Calculated properties

At the LAK level, Sn₂Au₇Cs₄ in R3̄m, No. 166 shows an average DOS within approximately ±0.4 eV of the Fermi level of 0.260 states/eV per atom.

At the PBE level, a neutral O interstitial in Ge in P-3m1 (under +1.5% of biaxial strain in the (0001) plane, 36-atom cell, from the pure elements) shows a ΔE_f of -1.26 eV.

According to PBE, the (11-20) surface of Zn2STe in P3m1 (6.1 Å film) (remark: doubtful: it includes the strain energy of another functional's geometry) has a surface energy per unit area of 0.24 J/m2.

According to HSE06@PBE, the (0001) facet of phenacite-type Ge₃N₄ (4.6 Å film) has an ionization potential of 6.91 eV.